Simulation summary

crystal; space group; theory; reflectance at a wavelength of 450 nm [%]; reflectance at a wavelength of 550 nm [%]; reflectance at a wavelength of 633 nm [%]; reflectance at a wavelength of 650 nm [%]
Cu7Zn3; C2/m, no. 12; DFT (r2SCAN); 43; 76; 92; 93
La2AgSn; Fm-3m; DFT (r2SCAN); 53; 50; 51; 52